Simulation summary

ωB97M-V//r2SCAN+rVV10 gives SiH3(NiPr2) on chlorinated monoclinic HfO2(-111) with 2.3 singly coordinated (terminal) and 6.9 bridging Cl per nm² (0.76 intact molecules per nm²) (remark: not checked against measurements) an adsorption energy, defined as E(adsorbate/surface) − E(surface) − E(free adsorbate) of -0.61 eV.

rev-vdW-DF2//r2SCAN+rVV10 gives EtOH adsorbed on Si(111), with one OH on each top Si atom (0.87 intact molecules per nm²) (remark: not checked against measurements; an idealized termination) an adsorption energy, defined as E(adsorbate/surface) − E(surface) − E(free adsorbate) of -0.84 eV.

HSE06-D3//r2SCAN+rVV10 gives Hf(NMe2)4 adsorbed on hydroxylated monoclinic ZrO2(001), with 7.5 bridging OH per nm² (0.93 intact molecules per nm²) (remark: not checked against measurements; at best metastable, as a reacted form is lower in r2SCAN+rVV10) an adsorption energy, defined as E(adsorbate/surface) − E(surface) − E(free adsorbate) of -2.41 eV.

rev-vdW-DF2//r2SCAN+rVV10 gives H2O2/fluorinated rutile-SnO2(110) (F_t 4.7 nm⁻², F_br 4.7 nm⁻²) (0.78 intact molecules per nm²) (remark: not checked against measurements; the gap nearly closes, so it's sensitive to the cell and method; depends on the slab's thickness) an adsorption energy, defined as E(adsorbate/surface) − E(surface) − E(free adsorbate) of -0.66 eV.

rev-vdW-DF2 gives adsorbed CH3CH2OH on Mo(110) with preadsorbed Cl at 8.9 atoms/nm² (surface cell area 1.12 nm²) (remark: this method missed its lab check on clean surfaces) an energy of adsorption (negative = exothermic) of -0.26 eV.

optB88-vdW//rev-vdW-DF2 predicts that Ni(CH2CHCH2)2 surface species on a Ni2Al3(10-11) slab with aluminum termination (remark: the same calculation in rev-vdW-DF2 missed its lab check; some starts fell apart, so it may be short-lived) has an energy of adsorption (negative = exothermic) of -3.48 eV and a formation energy E_f with respect to solid nickel and gaseous CH4 and H2 of 3.78 eV.

HSE06-D3//r2SCAN+rVV10 predicts that SiH3(NMe2) adsorbed on fluorinated bixbyite In2O3(111), with 10.1 F per nm² (0.56 intact molecules per nm²) (remark: not checked against measurements; one of several forms of this termination) has an adsorption energy, defined as E(adsorbate/surface) − E(surface) − E(free adsorbate) of -1.25 eV.

rev-vdW-DF2 predicts that AlH(CH3)2 adsorbed on Al-terminated NiAl(100) (remark: this method missed its lab check; some starts fell apart, so it may be short-lived) has an energy of adsorption (negative = exothermic) of -2.17 eV and a formation energy E_f with respect to solid aluminum and gaseous CH4 and H2 of -0.38 eV.

r2SCAN+rVV10 in VASP predicts that N2H4 adsorbed on fluorinated rutile TiO2(110), with 5.2 terminal F and 5.2 bridging F per nm² (coverage 0.87 per nm², intact) (remark: not checked against measurements; depends on the slab's thickness; the surface is metastable, as it has a lower form) has an adsorption energy, defined as E(adsorbate/surface) − E(surface) − E(free adsorbate) of -1.26 eV.

optB88-vdW//rev-vdW-DF2 predicts that I adatom on Ir(111) precovered with 5.8 I atoms per nm² (surface cell area 1.03 nm²) (remark: the same calculation in rev-vdW-DF2 missed its lab check on clean surfaces) has an energy of adsorption (negative = exothermic) of -2.36 eV and a shift in adsorption energy vs. the clean surface (positive if weaker) of 0.66 eV.

RPBE//rev-vdW-DF2 gives HI* on p-cymene-precovered Ru(0001) (0.6 cymene/nm²) (1.59 nm² cell, cymene: p-cymene) (remark: the same calculation in rev-vdW-DF2 missed its lab check on clean surfaces; an adsorbed state may be short-lived) an energy of adsorption (negative = exothermic) of -0.09 eV.

optB88-vdW//rev-vdW-DF2 predicts that MoOBr(ads) on Mo3Si(110) with Si termination and a precoverage of 17.7 Si/nm² (surface cell area 1.35 nm²) (remark: the same calculation in rev-vdW-DF2 missed its lab check on clean surfaces; the surface itself rearranges; the search may have missed a lower arrangement of the layer) has an energy of adsorption (negative = exothermic) of -5.16 eV and a shift in adsorption energy vs. the clean surface (positive if weaker) of 0.01 eV.